Computed values

LAK on r²SCAN geometries predicts that an In atom (bonded to 5 O; to 6 O without the defect; 2.30 Å from the defect) at an O vacancy (charge +2; the missing O was bonded to 3 In and 1 Ga; nearest metals In at 2.3 Å, In at 2.3 Å, Ga at 2.5 Å, In at 2.9 Å and Ga at 3.6 Å) in indium gallium oxide (amorphous, 1 In per 2 Ga) (remark: such values missed their lab check, which had only other elements; a learned potential made the glass; includes a lasting rearrangement of the glass) has a quadrupole coupling C_Q of ¹¹⁵In of 380 MHz.
DFT (r2SCAN) predicts that an In atom (bonded to 5 O and 1 H; to 6 O without the defect; 2.01 Å from the defect) at interstitial H (charge -1; as H on metal; nearest metals Ga at 1.7 Å, In at 2.0 Å, Ga at 2.6 Å, In at 3.6 Å and Ga at 3.7 Å) in amorphous In-Ga oxide (In:Ga = 3:1) (remark: such values missed their lab check, which had only other elements; a learned potential made the glass; usually not the lowest form at this charge) has a quadrupole coupling C_Q of ¹¹⁵In of -233 MHz and a field-gradient asymmetry η of 0.88.
DFT (r2SCAN) gives an In atom (bonded to 6 O; 3.77 Å from the defect) at an O vacancy with one H 3.6 Å away (charge -1; as H on metal; the missing O was bonded to 2 In, 1 Ga and 1 Zn; the metals nearest to the vacant site are Zn at 1.8 Å, In at 1.8 Å, Zn at 2.5 Å, In at 2.7 Å and In at 3.5 Å) in amorphous InGaZnO_x (In/Ga/Zn molar ratio 4/1/1) (remark: such values missed their lab check, which had only other elements; a learned potential made the glass; it may ionize in a larger cell; metals trap two of the electrons, and in HSE06 such forms are almost never as stable as charge +1) a quadrupole coupling C_Q of ¹¹⁵In of -167 MHz and a field-gradient asymmetry η of 0.56.
LAK on r²SCAN geometries gives an In atom (bonded to 6 O; 2.69 Å from the defect) at interstitial H (charge +1; as a hydroxyl; nearest metals In at 2.7 Å, Zn at 2.7 Å, In at 2.8 Å, In at 2.9 Å and In at 3.2 Å) in indium zinc oxide (amorphous, 5 In per 1 Zn) (remark: such values missed their lab check, which had only other elements; a learned potential made the glass; includes a lasting rearrangement of the glass) a quadrupole coupling C_Q of ¹¹⁵In of -176 MHz.
LAK on r²SCAN geometries predicts that an In atom (bonded to 5 O at 2.05 to 2.36 Å) in amorphous InGaZnO_x (In/Ga/Zn molar ratio 2/1/2) (quenched sample no. 5, free of defects) (remark: such values missed their lab check, which had only other elements; a learned potential made the glass) has a quadrupole coupling C_Q of ¹¹⁵In of 198 MHz.
LAK on r²SCAN geometries gives an In atom (bonded to 5 O at 2.02 to 2.24 Å) in amorphous In-Ga-Zn oxide (In:Ga:Zn = 10:1:1) (defect-free, quenched sample 7) (remark: such values missed their lab check, which had only other elements; a learned potential made the glass) a quadrupole coupling C_Q of ¹¹⁵In of -221 MHz.
HSE06 on r²SCAN geometries predicts that an In atom (bonded to 7 O; 3.94 Å from the defect) at an O vacancy (charge +2; the missing O was bonded to 4 In; nearest metals In at 2.3 Å, In at 2.3 Å, In at 2.5 Å, In at 2.7 Å and Ga at 3.8 Å) in indium gallium oxide (amorphous, 2 In per 1 Ga) (remark: such values missed their lab check, which had only other elements; a learned potential made the glass) has a quadrupole coupling C_Q of ¹¹⁵In of -279 MHz.
DFT (r2SCAN) gives an In atom (bonded to 5 O; 3.55 Å from the defect) at interstitial H (charge +1; as a hydroxyl; nearest metals Ga at 2.5 Å, In at 2.6 Å, In at 2.8 Å, In at 3.1 Å and In at 3.3 Å) in amorphous InGaZnO_x (In/Ga/Zn molar ratio 3/2/1) (remark: such values missed their lab check, which had only other elements; a learned potential made the glass) a quadrupole coupling C_Q of ¹¹⁵In of -257 MHz and a field-gradient asymmetry η of 0.73.